Calculated properties

a-HfO2 with an OH site density of 6.7 sites/nm², reaction O-H* + acetone → O-(acetone·H)*, 1.19 nm² supercell by ωB97M-V//r²SCAN+rVV10 (remark: r2SCAN+rVV10 missed its lab check on barriers; a lower path may exist; one patch of a glass that a learned potential made) -> Ea from the adsorbed state 1.23 eV, apparent activation energy relative to the separated reactants 0.12 eV
bare W(110) surface, reaction Ru(EtCp)2 → Ru(EtCp)* + EtCp* (Ru(EtCp)2 = bis(ethylcyclopentadienyl)ruthenium) at a full inhibitor layer of aniline (bound by aniline → C6H6N* + ½ H2; 2.7 per nm²), lateral cell area 1.48 nm², under 10 Pa of gas by transition-state theory on optB88-vdW//r²SCAN+rVV10 (remark: not checked against measurements; a structure isn't fully relaxed; from a constrained structure, not a true saddle; the final products' energy is unknown; with estimated vibrations) -> log10 of the net turnover frequency in s⁻¹ at 150 °C, neglecting competing reactions -48.0, log10 of the net turnover frequency in s⁻¹ at 250 °C, neglecting competing reactions -39.2, log10 of the net turnover frequency in s⁻¹ at 350 °C, neglecting competing reactions -33.1
clean a-Al2O3 surface, reaction Ru(dmbd)(CO)3 → RuC9H10O3* (in which its C bonds to the surface's O; Ru(dmbd)(CO)3 = tricarbonyl(2,3-dimethylbutadiene)ruthenium), 1.11 nm² supercell by rev-vdW-DF2//r²SCAN+rVV10 (remark: not checked against measurements; one patch of a glass that a learned potential made) -> energy change of reaction from isolated reactants to adsorbed products -1.09 eV
bare Cu(110), reaction HfCl4 → HfCl3* + Cl* at a full inhibitor layer of butanethiol (bound by BuSH → C4H9S* + ½ H2; 5.6 per nm²), less one molecule per cell,, 1.08 nm² cell by r²SCAN+rVV10 (remark: not checked against measurements; the inhibitors move aside, over an unknown barrier) -> energy change of reaction from isolated reactants to adsorbed products -1.67 eV
methylated a-SiO2 (SiOCH model) with 2.8 Si-CH3 and 1.4 OH per nm², reaction O-H* + Ru(EtCp)(NC4H4) → O-Ru(NC4H4)* + EtCpH (Ru(EtCp)(NC4H4) = (ethylcyclopentadienyl)(pyrrolyl)ruthenium), lateral cell area 1.45 nm², under 10 Pa of gas by transition-state theory on ωB97M-V//r²SCAN+rVV10 (remark: r2SCAN+rVV10 missed its lab check on sticking probabilities; a lower path may exist; one patch of a glass that a learned potential made; the product can fall back, so it assumes a further step that takes 1 s; the slab may have a lower form) -> log10 of the net turnover frequency in s⁻¹ at 150 °C, neglecting competing reactions -23.0, log10 of the net turnover frequency in s⁻¹ at 250 °C, neglecting competing reactions -17.9, log10 of the net turnover frequency in s⁻¹ at 350 °C, neglecting competing reactions -14.6, log10 of the net turnover frequency in s⁻¹ at 450 °C, neglecting competing reactions -12.6
bare Mo(110) surface, MoO2Cl2 adsorbed on a full inhibitor layer of hexanethiol (bound by HexSH → C6H13S* + ½ H2; 5.9 per nm²), less one molecule per cell,, 1.54 nm² supercell by transition-state theory on optB88-vdW//r²SCAN+rVV10 (remark: not checked against measurements; it binds more strongly between the inhibitors; the adsorbed precursor is ionized, so this holds only at about one per cell; the reference layer relaxed to a lower form; with estimated vibrations) -> Arrhenius E_des for intact molecular desorption at 400 °C 0.74 eV, log10 of the rate coefficient for molecular desorption in s⁻¹ at 250 °C 9.3, log10 of the rate coefficient for molecular desorption in s⁻¹ at 400 °C 10.9, log10 of the rate coefficient for molecular desorption in s⁻¹ at 550 °C 11.9
wurtzite CoO(0001) with 5.7 bridging OH per nm² (a model of cobalt's native oxide), reaction C6H11O* + H* → C6H12O at a full inhibitor layer of 3-hexyne (bound by hexyne + H* → C6H11*; 2.8 per nm²), 1.40 nm² cell by optB88-vdW//r²SCAN+rVV10 (remark: r2SCAN+rVV10 missed its lab check on layers' densities and losses; this method nearly closes the oxide's gap) -> reaction energy ΔE, products in the adsorbed state 1.33 eV, reaction energy ΔE, products fully separated 2.27 eV, gaseous product desorption energy 0.94 eV
β-Si3N4(0001) with 6.0 Cl and 6.0 NH per nm², reaction Ru(dmbd)(CO)3 → Ru(dmbd)(CO)2* + CO (Ru(dmbd)(CO)3 = tricarbonyl(2,3-dimethylbutadiene)ruthenium), 1.50 nm² cell, gas at 10 Pa by transition-state theory on optB88-vdW//r²SCAN+rVV10 (remark: r2SCAN+rVV10 missed its lab check on sticking probabilities) -> log10 of the net turnover frequency in s⁻¹ at 150 °C, neglecting competing reactions -12.3, log10 of the net turnover frequency in s⁻¹ at 250 °C, neglecting competing reactions -10.0, log10 of the net turnover frequency in s⁻¹ at 350 °C, neglecting competing reactions -8.4, log10 of the net turnover frequency in s⁻¹ at 450 °C, neglecting competing reactions -7.3
2×1 reconstruction of Si(100) with one NH2 and one H coadsorbed on each dimer and NH2 at the same end of every dimer in a row, reaction Ru(tmm)(CO)3 → Ru(tmm)(CO)2* + CO (Ru(tmm)(CO)3 = tricarbonyl(trimethylenemethane)ruthenium), 1.18 nm² supercell by r²SCAN+rVV10 -> interatomic distance across the newly formed Ru–N bond in the relaxed product 2.24 angstrom
bare Ru(0001) surface, reaction Hf(MeCp)2Me2 → C14H19Hf* + H* (by C-H scission; Hf(MeCp)2Me2 = dimethylbis(methylcyclopentadienyl)hafnium) at a full inhibitor layer of (dimethylamino)trimethylsilane (bound by SiMe3(NMe2) → SiC5H14N* + ½ H2; 1.9 per nm²), 1.57 nm² supercell by optB88-vdW//r²SCAN+rVV10 (remark: not checked against measurements; the inhibitors move aside, over an unknown barrier) -> apparent activation energy relative to the separated reactants 0.68 eV, Ea from the adsorbed state 1.59 eV, increase in TS energy caused by the inhibitor, relative to the uninhibited surface, each at its best site 2.34 eV, energy change of reaction from isolated reactants to adsorbed products 0.09 eV
amorphous WO3 with 4.1 OH per nm² (a model of tungsten's native oxide), carrying the product of O-H* + Mo(MeCp)(CO)2(NO) → O-Mo(CO)2(NO)* + MeCpH, H2 adsorbed, 1.46 nm² supercell by rev-vdW-DF2//r²SCAN+rVV10 (remark: not checked against measurements; includes a rearrangement of the surface; one patch of a glass that a learned potential made; the precursor's own reaction is doubtful) -> non-dissociative adsorption energy (negative if bound) -0.40 eV
pristine TiN(100), Mo(CO)6 adsorbed on a full inhibitor layer of benzenethiol (bound by PhSH → C6H5S* + ½ H2; 2.8 per nm²), lateral cell area 1.78 nm², under 10 Pa of gas by transition-state theory on optB88-vdW//r²SCAN+rVV10 (remark: not checked against measurements; its electronic state is in doubt; with estimated vibrations) -> log10 θ_mol,eq (fractional, non-reactive) at 250 °C -7.2